We ran LDA on a neutral Sb-on-Ga antisite (site 2 of 4) in Ga8AsSb7 (space group P2) (32-atom cell) and found that its calculated HOMO-LUMO gap is 0.000 eV. When Sc$_3$Zr$_3$MnSb$_2$ (space group P$\bar{6}$2m) is calculated with r2SCAN, the formation energy is -0.6 eV per atom. When a neutral S-on-Se antisite in a sheet of Hf3S3Se2Te (36-atom cell) is calculated with AM05, the calculated largest spacing between adjacent energy levels near the Fermi level is 0.662 eV and the calculated HOMO-LUMO gap is 0.662 eV. When ordered RaI$_{0.5}$Br$_{3.5}$ (space group P1) is calculated with SCAN+rVV10, the calculated band-gap energy is 1.9 eV. When Sb substituting for Bi in Ga2SnBi2 (space group I4/mmm) (1 in 10) is calculated with PBEsol, the unit-cell parameter a is 3.828 Å, the c-axis length is 17.32 Å, the average bond length at the dopant site (13 nearest neighbors) is 3.415 Å and the change in average atomic volume is -0.603 %. When the neutral In$_{\mathrm{Bi}}$ defect in InBiO$_4$ (space group P2/c) (24-atom cell) is calculated with B3LYP, the calculated largest spacing between adjacent energy levels near the Fermi level is 1.854 eV, the calculated HOMO-LUMO gap is 1.854 eV, the cell spin magnetic moment is 2 Bohr magnetons and the largest single-site spin moment (m$_{max}$) is 0.813 Bohr magnetons. When ordered PbS$_{0.25}$Se$_{0.75}$ (space group P2$_1$/m) is calculated with r²SCAN0, the calculated largest spacing between adjacent energy levels near the Fermi level is 1.592 eV and the calculated HOMO-LUMO gap is 1.592 eV. We ran r²SCAN+rVV10 on the ordered Ti$_2$CGe$_{0.5}$Sn$_{0.5}$(11$\bar{2}$0) surface (space group P$\bar{6}$m2) (7.8 Å film) and found that its vacuum work function is 3.7 eV. When the La$_2$BiTe(11$\bar{2}$0) surface (space group R$\bar{3}$m) (9.2 Å film) is calculated with HSE06, the calculated band-gap energy is 0.0 eV. When the neutral V$_{\mathrm{Ga}}$ defect (site 1 of 3) in Sr$_2$Zn$_3$Ga$_4$Si (space group P$\bar{4}$m2) (30-atom cell, from the pure elements) is calculated with HSE06 (remark: doubtful: it includes the strain energy of another functional's geometry), the E$_f$ is 1.2 eV. We ran HSE06 on Ba$_3$BiO (space group Pm$\bar{3}$m) (remark: doubtful) and found that its electronic DOS in a window of about ±0.4 eV centered on the Fermi energy is 0.558 states/eV per atom. When the Ir$_{\mathrm{Al}}$ defect in A15 Nb$_3$Al (space group Pm$\bar{3}$n) (1 in 8) is calculated with r2SCAN, the unit-cell parameter a is 5.177 Å, the average bond length at the dopant site (12 nearest neighbors) is 2.886 Å and the change in average atomic volume is -0.402 %.